{"formula": "cinnabar CdTe", "case": "+4.5% shear strain between [11-20] and [1-100]", "xc": "PBEsol", "strain energy Es [meV per atom]": 3.387, "shearing stress [GPa]": 0.802}
{"formula": "As2O8PbTi", "sg": "C2/m, monoclinic", "case": "+4.5% biaxial strain in the (010) plane, other dimensions held", "xc": "PBEsol", "strain energy Es [meV per atom]": 18.29, "average in-plane normal stress (+ tensile, − compressive) [GPa]": 4.628}
{"formula": "Nb2O12Y5", "sg": "C2/m, monoclinic", "case": "+2% biaxial strain in the (001) plane, other dimensions held", "xc": "r2SCAN", "remark": "doubtful: two programs disagree under PBEsol", "strain energy Es [meV per atom]": 11.77}
{"formula": "CdZn4Se4Te", "sg": "R3m", "case": "-1% biaxial strain in the (0001) plane", "xc": "PBEsol", "strain energy Es [meV per atom]": 1.893, "average in-plane normal stress (+ tensile, − compressive) [GPa]": -1.114}
{"formula": "Mo4SeTe7", "sg": "Cm, monoclinic", "case": "-3.6% biaxial strain in the (100) plane, other dimensions held", "xc": "rev-vdW-DF2", "strain energy Es [meV per atom]": 36.04, "average in-plane normal stress (+ tensile, − compressive) [GPa]": -6.890}
{"formula": "Br2ISc", "sg": "C2/m, monoclinic", "case": "+2.4% biaxial strain in the (001) plane", "xc": "PET-MAD-S 1.6+D3(BJ) (machine-learned potential)", "strain energy Es [meV per atom]": 5.464, "average in-plane normal stress (+ tensile, − compressive) [GPa]": 1.052}
{"formula": "pseudowollastonite-type O3SiSr", "case": "-1.5% biaxial strain in the (010) plane, other dimensions held", "xc": "rigid-ion Morse (force field)", "strain energy Es [meV per atom]": 3.374, "average in-plane normal stress (+ tensile, − compressive) [GPa]": -2.450}
{"formula": "gamma-O2Se", "sg": "Pmc21, orthorhombic", "case": "-2% biaxial strain in the (001) plane", "xc": "PET-OMat-S+D3(BJ) (machine-learned potential)", "strain energy Es [meV per atom]": 2.845, "average in-plane normal stress (+ tensile, − compressive) [GPa]": -1.637}
{"formula": "Sc3CoAg2", "sg": "P4/mmm", "case": "+1.5% biaxial strain in the (001) plane", "xc": "PBEsol", "remark": "doubtful", "strain energy Es [meV per atom]": 2.911}
{"formula": "Al4IrNi2Pt", "sg": "I4mm, tetragonal", "case": "-1.5% uniaxial strain along [110]", "xc": "MACE-MPA-0 (machine-learned potential)", "strain energy Es [meV per atom]": 0.788, "axial stress under uniaxial loading (tensile positive) [GPa]": -1.371}
{"formula": "Al2Ru", "sg": "Fddd, orthorhombic", "case": "+2% biaxial strain in the (001) plane", "xc": "r2SCAN", "strain energy Es [meV per atom]": 12.36, "average in-plane normal stress (+ tensile, − compressive) [GPa]": 6.865}
{"formula": "In3Ga4SbAs6", "sg": "Cm", "case": "+2% biaxial strain in the (001) plane, other dimensions held", "xc": "PET-OMat-S (machine-learned potential)", "strain energy Es [meV per atom]": 8.039, "average in-plane normal stress (+ tensile, − compressive) [GPa]": 2.272}
{"formula": "Al3As3InP", "sg": "Pmm2, orthorhombic", "case": "-1.6% uniaxial strain along [001]", "xc": "r2SCAN", "strain energy Es [meV per atom]": 1.370, "axial stress under uniaxial loading (tensile positive) [GPa]": -1.139}
{"formula": "Hg2S4TeZn3", "sg": "Imm2, orthorhombic", "case": "-0.8% biaxial strain in the (001) plane", "xc": "PET-MAD-S 1.6 (machine-learned potential)", "strain energy Es [meV per atom]": 0.549, "average in-plane normal stress (+ tensile, − compressive) [GPa]": -0.481}
{"formula": "87R-CSi", "case": "+1.6% biaxial strain in the (0001) plane", "xc": "PBEsol", "strain energy Es [meV per atom]": 9.503, "average in-plane normal stress (+ tensile, − compressive) [GPa]": 8.928}
{"formula": "In3Pd2", "sg": "P-3m1, trigonal", "case": "+2.4% biaxial strain in the (0001) plane", "xc": "CHGNet 0.3.0 (machine-learned potential)", "strain energy Es [meV per atom]": 4.419, "average in-plane normal stress (+ tensile, − compressive) [GPa]": 1.483}
{"formula": "rhombohedral Bi2Se3", "case": "+1% uniaxial strain along [11-20], other dimensions held", "xc": "rev-vdW-DF2", "strain energy Es [meV per atom]": 0.696, "axial stress under uniaxial loading (tensile positive) [GPa]": 0.805}
{"formula": "Br6K2LiSc", "sg": "I4/m, tetragonal", "case": "-0.75% biaxial strain in the (001) plane", "xc": "r2SCAN", "strain energy Es [meV per atom]": 0.375, "average in-plane normal stress (+ tensile, − compressive) [GPa]": -0.261}
{"formula": "In3S6Sc", "sg": "R-3, rhombohedral", "case": "-1% biaxial strain in the (10-10) plane", "xc": "r2SCAN", "strain energy Es [meV per atom]": 1.758, "average in-plane normal stress (+ tensile, − compressive) [GPa]": -1.230}
{"formula": "AsGa4NP2", "sg": "Cm, monoclinic", "case": "+3% uniaxial strain along [001], other dimensions held", "xc": "GFN1-xTB (tight binding)", "strain energy Es [meV per atom]": 6.835, "axial stress under uniaxial loading (tensile positive) [GPa]": 3.505}
{"formula": "BaCrS2", "sg": "P4/nmm, tetragonal", "case": "+3% biaxial strain in the (001) plane, other dimensions held", "xc": "MACE-MPA-0 (machine-learned potential)", "strain energy Es [meV per atom]": 18.13, "average in-plane normal stress (+ tensile, − compressive) [GPa]": 3.670}
{"formula": "O3W", "sg": "P-421m, tetragonal", "case": "-1.6% uniaxial strain along [001]", "xc": "PET-OMat-S (machine-learned potential)", "remark": "doubtful", "strain energy Es [meV per atom]": 6.716, "axial stress under uniaxial loading (tensile positive) [GPa]": -8.833}
{"formula": "Fe3Co3Ni", "sg": "I4mm", "case": "-2.4% biaxial strain in the (110) plane", "xc": "EAM (force field)", "strain energy Es [meV per atom]": 5.040, "average in-plane normal stress (+ tensile, − compressive) [GPa]": -3.364}
{"formula": "La3LuO9Sc2", "sg": "P3m1, trigonal", "case": "-1% biaxial strain in the (0001) plane", "xc": "PBEsol", "strain energy Es [meV per atom]": 2.229, "average in-plane normal stress (+ tensile, − compressive) [GPa]": -2.594}
{"formula": "MoO12W3", "sg": "I4mm, tetragonal", "case": "+2% biaxial strain in the (110) plane", "xc": "PBEsol", "strain energy Es [meV per atom]": 7.302, "average in-plane normal stress (+ tensile, − compressive) [GPa]": 4.293}
{"formula": "GeSi2", "sg": "P-3m1, trigonal", "case": "-1.2% biaxial strain in the (0001) plane", "xc": "GFN1-xTB (tight binding)", "strain energy Es [meV per atom]": 3.678, "average in-plane normal stress (+ tensile, − compressive) [GPa]": -2.167}
{"formula": "CoCu4Nb", "sg": "F-43m, cubic", "case": "-1.5% biaxial strain in the (001) plane", "xc": "PBEsol", "strain energy Es [meV per atom]": 6.093, "average in-plane normal stress (+ tensile, − compressive) [GPa]": -5.511}
{"formula": "Cd3Te5Zn2", "sg": "Cm, monoclinic", "case": "-1.6% biaxial strain in the (100) plane", "xc": "PBEsol", "strain energy Es [meV per atom]": 3.891, "average in-plane normal stress (+ tensile, − compressive) [GPa]": -1.191}
{"formula": "AgBa4NiO8", "sg": "Cmmm, orthorhombic", "case": "-1% uniaxial strain along [100]", "xc": "PET-OMat-S (machine-learned potential)", "strain energy Es [meV per atom]": 0.563, "axial stress under uniaxial loading (tensile positive) [GPa]": -1.166}
{"formula": "ε-Fe", "case": "+1.2% shear strain between [11-20] and [1-100]", "xc": "PET-OMAD-S (machine-learned potential)", "strain energy Es [meV per atom]": 0.799, "shearing stress [GPa]": 2.196}
{"formula": "Ta4Co7Ag", "sg": "R-3m", "case": "-1% uniaxial strain along [1-100]", "xc": "EAM (force field)", "strain energy Es [meV per atom]": 0.740, "axial stress under uniaxial loading (tensile positive) [GPa]": -1.729}
{"formula": "BaBiNaO6Ti", "sg": "F-43m, cubic", "case": "+0.5% biaxial strain in the (001) plane", "xc": "HSE06", "strain energy Es [meV per atom]": 0.578, "average in-plane normal stress (+ tensile, − compressive) [GPa]": 1.781}